δ-Ni2Al3, Fe_Al (11-fold site), substitution level 1/18 by SCAN (remark: doubtful: it includes the strain energy of another functional's geometry) → ΔE_sub 1.7 eV
Ti2CoAl3 in P63/mmc by MACE-MPA-0 (machine-learned potential) → bulk elastic modulus 135 GPa
BaPtBi in P-6m2, La substituting for Ba, 1 in 8 by r2SCAN → ΔE_sub -0.3 eV
strontium yttrate in Fd-3m by OFR2 → harmonic mean of the directional hole effective masses 1.524 m_e
NbPo2H in R3m, sheet, 3 layers by r²SCAN+D3(BJ) → cleaving energy 0.5 J m⁻²
rubidium hexatitanate in C2/m by HSE06 → lattice parameter a 15.98 Å, unit cell dimension b 3.800 Å, c 9.100 Å
PtNa2S2(010) slab in Immm, 9.9 Å thick film by r2SCAN → average nearest-neighbor distance ⟨d_NN⟩ 2.537 Å, slab thickness between the outermost nuclei 9.640 Å, shortest nearest-neighbor distance 2.336 Å
Ni4SrP2, (001) film, film thickness ~9 Å, plane indexed on the ordered lattice, Zr replacing the outermost Sr atoms by HSE06 → calculated band gap 0.0 eV
GaGe2Sb in I-42d, neutral v_Ge, 32-site supercell by WC → D(E) averaged from about 0.4 eV below to about 0.4 eV above E_F 0.088 states/eV per atom
SnPd5Te2, neutral Te_Pd (12-fold site) in a sheet, 32-site supercell by HSE06 → work function 4.6 eV
In2Ti6O(10-10) slab in P-3m1, 15.2 Å thick film by r2SCAN → average nearest-neighbor distance ⟨d_NN⟩ 2.282 Å, slab thickness between the outermost nuclei 13.81 Å, shortest nearest-neighbor distance 2.034 Å
InRh2Np2(100) slab in P4/mbm, 11.2 Å thick film by MACE-MPA-0 (machine-learned potential) → surface energy σ 1.3 J m⁻²
TlHg2WF6(010) slab in Immm, 7.8 Å thick film by PBEsol → surface energy σ 0.1 J m⁻²
PtCu2 in P-3m1, (11-20) surface, 5.3 Å film by PBEsol → D(E) averaged from about 0.2 eV below to about 0.2 eV above E_F 0.412 states/eV per atom
Cu2CdSiS4 in I-42m by r²SCAN+SOC → harmonic mean of the directional hole effective masses 0.651 m_e
NiCu5Al6 in Cmmm, (010) surface, 12.3 Å film by PBEsol (remark: doubtful: the k-mesh, or the interpolation on it, may be too coarse) → work function 4.6 eV